Computed values

Task: estimate the PBEsol on r2SCAN+rVV10 geometries result for a short-circuited Ir(111)/Hf₀.₅Zr₀.₅O₂(111)/Ir(111) capacitor with the film in the ferroelectric Pca2_1 phase (6 cation planes thick, ordered alloy, fcc Ir strained to fit the film, abrupt single-domain model, polarization counted from cubic fluorite, with 1/2 H added for each outermost cation at its top interface, polarized away from the top interface) (remark: not checked against measurements).
Answer: shift of the top interface's electron barrier from the stoichiometric interface's 0.03 eV

Task: estimate the RPBE on r2SCAN+rVV10 geometries result for (111)-oriented polar orthorhombic ZrO₂ (space group Pca2_1) between short-circuited (0001)-oriented ruthenium electrodes (6 cation planes thick, hcp Ru strained to fit the film, abrupt single-domain model, polarization counted from cubic fluorite, with 1/2 O removed and 1/2 F added for each outermost cation at its top interface, polarized toward the top interface) (remark: not checked against measurements).
Answer: shift of the top interface's electron barrier from the stoichiometric interface's -0.11 eV

Task: estimate the r2SCAN+rVV10 result for a shorted capacitor of wurtzite Al0.67Sc0.33N (0001) between Pt(111) electrodes (8 cation planes thick, ordered alloy with zigzag chains of the rarer cation, fcc Pt strained to fit the film, abrupt single-domain model, with Hf in place of all the outermost cations at its top interface, polarized toward the top interface) (remark: not checked against measurements).
Answer: shift of the top interface's electron barrier from the stoichiometric interface's -1.22 eV

Task: estimate the r2SCAN+rVV10 result for (001)-oriented polar orthorhombic ZrO₂ (space group Pca2_1) between short-circuited (110)-oriented tungsten electrodes (8 cation planes thick, bcc W strained to fit the film, abrupt single-domain model, polarization counted from cubic fluorite, with 1/2 O added and 1/2 H added for each outermost cation at its top interface, polarized away from the top interface) (remark: not checked against measurements).
Answer: shift of the top interface's electron barrier from the stoichiometric interface's -0.15 eV